Compound; Symmetry; System; Functional; Remark; Result; lab value
HfTiO4; I-4m2; +3% uniaxial strain along [001]; GGA-PBEsol; -; "mean electronic relative permittivity 5.386; long-wavelength refractive index (mean over directions) 2.321; birefringence (extraordinary less ordinary index) -0.142"; HfTiO4 (orthorhombic, Pbcn): refractive index 2.08 (film, at 550 nm, as deposited, XPS Hf:Ti 0.48:0.52)
Cs2SiF6; Fm-3m; -; BLYP; -; "mean electronic relative permittivity 2.024; long-wavelength refractive index (mean over directions) 1.423; birefringence (extraordinary less ordinary index) 0.000"; refractive index 1.3847 (at 589 nm)
ordered GaP0.75As0.25; No. 38; +2.25% [100] uniaxial strain, lateral dimensions fixed; GGA-PBEsol; doubtful; "mean electronic relative permittivity 11.56; long-wavelength refractive index (mean over directions) 3.400"; -
Cs2Cd2Br3Cl3; No. 166; -; GGA-PBEsol; doubtful; "mean electronic relative permittivity 4.021; long-wavelength refractive index (mean over directions) 2.005"; -